trigonal Ti2CH2 (P-3m1) / DFT-r2SCAN / lowest principal value of ρ_e-ph at 300 K from r2SCAN with any correction for spin-orbit interaction: 12.90 uOhm cm
rhombohedral boron subarsenide (R-3m) / DFT-r2SCAN / formation energy: -0.21 eV atom⁻¹
rhombohedral GeSbTe3 (R-3) / r2SCAN+rVV10 / volumetric mass density: 5.86 g/cm³ / decomposition energy ΔE_d (compound minus competing phases): -15 meV atom⁻¹ / cohesive energy E_c: 2.98 eV atom⁻¹
half-Heusler niobium iron antimonide, temperature: 300, bands: hse06, carriers: electrons, doping: 19 / AMSET without the carriers' screening of phonons (r2SCAN's bands fitted to HSE06's, with spin-orbit coupling) / AMSET-predicted Seebeck coefficient α at 300 K for 10¹⁹ cm⁻³ electron doping: -223 uV/K / n-type PF_max at 300 K calculated with AMSET: 25.1 μW/(cm K²) / maximum n-type power factor along the best axis at 300 K (AMSET): 25.1 μW/(cm K²) / ratio of the maximum n-type power factor along the best axis to the worst-axis power factor at the same carrier concentration (AMSET, 300 K): 1.0 / zT_max (n-type, 300 K, assumed κ_lat): 0.53
orthorhombic ZrWRe2N6 (Ama2) / DFT-r2SCAN (remark: without scattering by electrons) / lattice thermal conductivity along the a axis at 300 K from the Boltzmann transport equation with r2SCAN: 19.16 W m⁻¹ K⁻¹ / lattice contribution to the thermal conductivity along b at 300 K (Boltzmann transport, r2SCAN meta-GGA): 73.71 W m⁻¹ K⁻¹ / c-axis phonon thermal conductivity κ_ph at T = 300 K (Boltzmann transport equation, r²SCAN meta-GGA): 78.20 W m⁻¹ K⁻¹ / mean κ_lat at 300 K with no phonon–isotope scattering (r2SCAN phonon BTE): 61.95 W m⁻¹ K⁻¹ / max. principal κ_L (300 K, BTE, r2SCAN): 78.20 W m⁻¹ K⁻¹
B3ON2F (Cm) / the Bethe-Salpeter equation (on r2SCAN's bands) / S_1 exciton binding energy (BSE): 1.562 eV / energy of the first bright exciton relative to the lowest singlet exciton: 0.000 meV / energy of the first non-dark singlet exciton relative to the lowest singlet: 0.000 meV / total oscillator strength f_tot of the first bright exciton: 9.16 per nm³ / f_osc (first bright exciton, optimal polarization): 27.5 per nm³ / singlet–triplet exchange splitting of the lowest exciton: 139.2 meV
rhombohedral CaNd3Te4 (R-3m) / DFT-r2SCAN / shear elastic modulus: 28 GPa / Young's modulus: 72 GPa
orthorhombic TaTe (Pnma) / DFT-r2SCAN / atomic volume: 22.1 Å^3/atom
rutile-type zirconia / G0W0 from r2SCAN / one-shot GW gap E_g to which the spectrum is adjusted: 5.65 eV / calculated electronic energy gap E_g in the G0W0 approximation: 5.65 eV [measured: ZrO2 (phase not stated): band gap = 5.8 eV (gate oxide)]
trigonal NaLiZnTe2 (P3m1) / DFT-r2SCAN / max. k_t²: 2.2 % / d_33,max: 11.8 pC/N / largest e_33 over all crystal orientations: 0.30 C m⁻² / highest e31,f of a substrate-clamped film: 0.24 C m⁻² / maximum longitudinal piezoelectric voltage coefficient: 112.8 mV m/N / maximum piezoelectric energy-harvesting FOM (e31,f)²/(ε_0ε_r): 0.5 GPa
orthorhombic Li3BO (Immm), (013) face / DFT-r2SCAN / specific surface energy: 0.39 J m-2
orthorhombic TiV2O6 (Amm2) / r2SCAN+U / shear elastic modulus: 117 GPa / Young's modulus: 299 GPa